r²SCAN+rVV10 gives the hydroxylated β-Ga$_{2}$O$_{3}$(010) surface (initially 5.8 terminal OH nm⁻² and 5.8 bridging OH nm⁻²) at an adsorbed HF coverage of 1.5 nm⁻² (cell area 1.37 nm²) a shift of the vacuum level from the unmodified surface (against the potential deep in the slab) of 0.28 eV. detailed balance with unit sticking on rev-vdW-DF2 gives Al(CH3)F2 adsorbed on Ru(0001) (remark: this method missed its lab check on binding energies; some starts fell apart, so it may be short-lived) a log10 of the desorption rate constant in s⁻¹ (200 °C) of 2.7, a log10 of the desorption rate constant in s⁻¹ (300 °C) of 5.1 and a log10 of the desorption rate constant in s⁻¹ (400 °C) of 6.8.